Computed values

Q: What does r2SCAN+rVV10 give for KMgBO<sub>3</sub> in P2<sub>1</sub>3?
A: The magnetization M is 0.0 μB/atom.

Q: What does r2SCAN+U give for Sr<sub>3</sub>PbCu<sub>8</sub>O<sub>8</sub> in P-1?
A: The formation energy from the elements is -1.4 eV atom⁻¹.

Task: estimate the r2SCAN result for HBO<sub>2</sub> in C2.
Answer: K<sub>0</sub> 75 GPa

Q: What does r2SCAN give for MgSi<sub>3</sub>C<sub>2</sub>N<sub>2</sub> in Pmn2<sub>1</sub>?
A: The calculated minimum direct band gap is 3.40 eV.

Task: estimate the r2SCAN result for Pb<sub>6</sub>Lu<sub>2</sub>O<sub>9</sub> in Cccm.
Answer: V/N 19 A^3/atom

Q: What does r2SCAN give for BaOs2Si2 in I4/mmm?
A: The magnetization M is 0.0 μB/atom.

Task: estimate the r2SCAN+U result for BiCuO2 in C2/c.
Answer: calculated band gap E<sub>g</sub> 1.6 eV

Task: estimate the PBEsol result for a TaReNiB<sub>2</sub>(011) slab in Imm2 (spin-restricted).
Answer: surface energy γ 3.7 J/m^2